DFT results

Task: estimate the r2SCAN result for interstitial C in RuO2 in P42/mnm (most stable site, C next to 4 O) (remark: run without spin, though r2SCAN would give the crystal moments).
Answer: shortest C-O distance 1.41 Å and distance of C from the nearest ideal O site 1.80 Å